DFT results

V₃Mo₃Ge₂ (R32) | r2SCAN+rVV10 | r2SCAN+rVV10 work of adhesion to MgO(001) 1.33 J/m²
La₂Pd₄Ge₃As (P4mm) | r2SCAN+rVV10 | r2SCAN+rVV10 work of adhesion to MgO(001) 0.66 J/m²